LAK with a full core hole on r2SCAN geometries run on a-InGaZnO4 (cooling rate 270 K/ps), O atom (neighbours Ga at 1.86 Å (which has 4 O), Zn at 2.05 Å (4 O), In at 2.18 Å (6 O), In at 2.36 Å (6 O); 2.58 Å from the defect) at an O vacancy (charge 0; the missing O was bonded to 1 In, 2 Ga and 1 Zn; nearest metals In at 1.2 Å, Ga at 1.7 Å, Ga at 2.3 Å, Zn at 2.6 Å and In at 3.6 Å), broadening of 1 eV, energy axis shifted so the ZnO peak matches experiment (remark: not checked against measurements; a learned potential made the glass) finished: oxygen K-edge photoabsorption cross section at peak 1 of 3 = 1.38 Mb, oxygen K-edge photoabsorption cross section at peak 2 of 3 = 0.74 Mb, photoabsorption cross-section σ at the 3rd of 3 O K-edge peaks = 0.67 Mb